Simulation summary

Crystal & Space group & System & Functional & Result \\
\hline
monoclinic Y$_{2}$Mn$_{2}$B$_{2}$C(1 0 0) & C2/m & B termination above Mn and, on the other side, Y termination above C & DFT-r2SCAN & mean surface energy γ 1.92 J m⁻²; mean direction-averaged surface stress (tensile positive) 0.2 N/m \\
L12 ZrRh$_{3}$(1 1 0) & - & ZrRh termination above 2 Rh and, on the other side, 2 Rh termination above ZrRh & DFT-r2SCAN & mean surface energy γ 2.44 J m⁻²; mean direction-averaged surface stress (tensile positive) 1.8 N/m \\
Ge4Se3S & Pmn21 & (100) surface, ending in Ge2Se2 over Ge2SeS and, on the other side, ending in Ge2SeS over Ge2Se2 & DFT-r2SCAN & mean surface energy γ 0.094 J m⁻²; mean direction-averaged surface stress (tensile positive) 0.2 N/m \\
orthorhombic ordered Hg$_{0.75}$Cd$_{0.25}$Se(1 0 0) & Pmn2$_{1}$ & HgCdSe$_{2}$ termination above Hg$_{2}$Se$_{2}$ and, on the other side, Hg$_{2}$Se$_{2}$ termination above HgCdSe$_{2}$ & r2SCAN+rVV10 & mean surface energy γ 0.31 J m⁻²; mean direction-averaged surface stress (tensile positive) 0.2 N/m \\
tetragonal Hf$_{2}$CuAu(1 0 1) & P4mm & Hf termination above Hf and Au and, on the other side, Cu termination above Au & DFT-r2SCAN & mean surface energy γ 1.99 J m⁻²; mean direction-averaged surface stress (tensile positive) 2.0 N/m \\
orthorhombic ScMnFe(0 1 1) & Imma & Fe termination above Sc and, on the other side, Sc termination above Mn$_{2}$Fe & DFT-r2SCAN & mean surface energy γ 1.93 J m⁻²; mean direction-averaged surface stress (tensile positive) 0.7 N/m \\
hexagonal Mg$_{2}$In(0001) & P-62m & Mg$_{3}$In termination above Mg$_{3}$In$_{2}$ and, on the other side, Mg$_{3}$In$_{2}$ termination above Mg$_{3}$In & DFT-r2SCAN & mean surface energy γ 0.65 J m⁻²; mean direction-averaged surface stress (tensile positive) 0.1 N/m \\
orthorhombic Sc$_{3}$MoO$_{7}$(1 1 0) & C222$_{1}$ & O termination above 2 O and 2 Sc and, on the other side, O termination above 2 O & r2SCAN+U & mean surface energy γ 0.88 J m⁻²; E − E$_{VBM}$ of occupied surface states 0.30 eV; mean direction-averaged surface stress (tensile positive) 2.1 N/m \\
Ag2Ga2TeSe3 & C2 & (20-1) surface, ending in Ag over Se and, on the other side, ending in Se over Ga & r2SCAN+rVV10 & mean surface energy γ 0.45 J m⁻²; mean direction-averaged surface stress (tensile positive) 0.0 N/m \\
rhombohedral Bi$_{8}$Te$_{3}$(01-12) & R-3m & Bi termination above Te and Bi and, on the other side, Te termination above Bi & r2SCAN+rVV10 & mean surface energy γ 0.52 J m⁻²; mean direction-averaged surface stress (tensile positive) 0.7 N/m \\
orthorhombic Ti$_{3}$WIr$_{2}$(1 1 0) & Cmmm & Ti termination above W and, on the other side, Ir termination above Ti and Ir & DFT-r2SCAN & mean surface energy γ 2.93 J m⁻²; mean direction-averaged surface stress (tensile positive) 2.8 N/m \\
Heusler ScPd2Sn & Fm-3m & (111) surface, ending in Sc over Pd and, on the other side, ending in Pd over Sn & DFT-r2SCAN & mean surface energy γ 1.42 J m⁻²; mean direction-averaged surface stress (tensile positive) 1.5 N/m \\
Y3Ru4Ge13 & Pm-3n & (110) surface, ending in 3 Ge over Ru2Ge and, on the other side, ending in Y over 2 Ge & DFT-r2SCAN & mean surface energy γ 1.21 J m⁻²; mean direction-averaged surface stress (tensile positive) 1.0 N/m \\
Y2MnZnC & P4/mmm & (110) surface, ending in MnZnC over 2 Y and, on the other side, ending in 2 Y over MnZnC & DFT-r2SCAN & mean surface energy γ 1.68 J m⁻²; mean direction-averaged surface stress (tensile positive) 0.5 N/m \\
hexagonal HfMn$_{6}$Sn$_{6}$(10-10) & P6/mmm & a half-occupied layer of Sn termination above 4 Mn and, on the other side, a half-occupied layer of Sn termination above HfMn$_{2}$Sn$_{2}$ & DFT-r2SCAN & mean surface energy γ 1.09 J m⁻²; mean direction-averaged surface stress (tensile positive) 1.0 N/m \\
Y14ScIn & P4/mmm & (100) surface, ending in 4 Y over Y3Sc and, on the other side, ending in Y3In over 4 Y & DFT-r2SCAN & mean surface energy γ 1.07 J m⁻²; mean direction-averaged surface stress (tensile positive) 0.7 N/m \\
V8N & P42/mnm & (110) surface, ending in V over 2 V and, on the other side, ending in V4N2 over V & DFT-r2SCAN & mean surface energy γ 2.69 J m⁻²; mean direction-averaged surface stress (tensile positive) 2.5 N/m \\
Cu2MgSiS4 & I-42m & (103) surface, ending in Cu over S and, on the other side, ending in S over Si & DFT-r2SCAN & mean surface energy γ 0.63 J m⁻²; E − E$_{VBM}$ of occupied surface states 0.12 eV; bulk CBM minus lowest unoccupied surface-state energy 0.65 eV; mean direction-averaged surface stress (tensile positive) 0.2 N/m \\
monoclinic Ag$_{2}$In$_{2}$SeS$_{3}$(0 0 1) & C2 & S termination above In and, on the other side, Ag termination above Se & r2SCAN+rVV10 & mean surface energy γ 0.52 J m⁻²; mean direction-averaged surface stress (tensile positive) 0.1 N/m \\
cubic Ca$_{3}$Ni$_{4}$Ga$_{4}$(1 1 0) & I-43m & Ga termination above 2 Ca and, on the other side, Ni termination above CaNi$_{2}$Ga$_{2}$ & DFT-r2SCAN & mean surface energy γ 1.33 J m⁻²; mean direction-averaged surface stress (tensile positive) 1.4 N/m \\
cubic Ni$_{3}$In(1 0 0) & Pm-3m & NiIn termination above 2 Ni and, on the other side, 2 Ni termination above NiIn & DFT-r2SCAN & mean surface energy γ 1.81 J m⁻²; mean direction-averaged surface stress (tensile positive) 1.7 N/m \\
tetragonal Zn$_{2}$SnGeAs$_{4}$(1 1 0) & I-4 & As termination above ZnGe and, on the other side, ZnSnAs$_{2}$ termination above As & DFT-r2SCAN & mean surface energy γ 0.68 J m⁻²; mean direction-averaged surface stress (tensile positive) 0.6 N/m \\
weberite-type La$_{3}$TaO$_{7}$(1 1 0) & Cmcm & a half-occupied layer of O termination above 2 O and La and, on the other side, a half-occupied layer of O termination above 2 O and O & DFT-r2SCAN & mean surface energy γ 0.93 J m⁻²; E − E$_{VBM}$ of occupied surface states 0.45 eV; mean direction-averaged surface stress (tensile positive) 1.5 N/m \\
NdPt2B & P6222 & (10-10) surface, ending in 2 Pt over NdB and, on the other side, ending in Pt over Nd2B2 & DFT-r2SCAN & mean surface energy γ 1.72 J m⁻²; mean direction-averaged surface stress (tensile positive) 1.1 N/m \\
cubic perovskite BaVO$_{3}$(1 0 0) & - & BaO termination above VO$_{2}$ and, on the other side, VO$_{2}$ termination above BaO & DFT-r2SCAN & mean surface energy γ 1.12 J m⁻²; mean direction-averaged surface stress (tensile positive) 2.8 N/m \\
RhIn2 & P4/mmm & (110) surface, ending in Rh over 2 In and, on the other side, ending in 2 In over Rh & DFT-r2SCAN & mean surface energy γ 1.20 J m⁻²; mean direction-averaged surface stress (tensile positive) 0.1 N/m \\
triclinic MgMnV(PO$_{4}$)$_{2}$F$_{2}$(0 1 0) & P-1 & O termination above F and, on the other side, 3 O termination above P & DFT-r2SCAN & mean surface energy γ 1.01 J m⁻²; mean direction-averaged surface stress (tensile positive) 0.3 N/m \\
tetragonal Ba$_{4}$Bi$_{3}$O$_{10}$(1 0 3) & I4/mmm & BiO termination above O and, on the other side, BiO termination above O and O & DFT-r2SCAN & mean surface energy γ 0.54 J m⁻²; mean direction-averaged surface stress (tensile positive) 1.1 N/m \\
monoclinic Sc$_{4}$ZrO(1 0 0) & C2/c & Sc termination above Zr and, on the other side, Sc termination above O & DFT-r2SCAN & mean surface energy γ 1.43 J m⁻²; mean direction-averaged surface stress (tensile positive) 1.2 N/m \\
DyIr2B2 & Fddd & (001) surface, ending in DyB2 over 2 Ir and, on the other side, ending in 2 Ir over DyB2 & DFT-r2SCAN & mean surface energy γ 2.14 J m⁻²; mean direction-averaged surface stress (tensile positive) 2.6 N/m \\
monoclinic Sr$_{2}$Ag$_{3}$Au(0 0 1) & Cm & Ag termination above Ag and Sr and, on the other side, Ag termination above SrAu & DFT-r2SCAN & mean surface energy γ 0.67 J m⁻²; mean direction-averaged surface stress (tensile positive) 0.3 N/m \\
tetragonal MgCdGe$_{2}$P$_{4}$(1 1 0) & I-4 & P termination above MgGe and, on the other side, P termination above CdGe & DFT-r2SCAN & mean surface energy γ 0.77 J m⁻²; bulk CBM minus lowest unoccupied surface-state energy 0.70 eV; mean direction-averaged surface stress (tensile positive) 0.8 N/m \\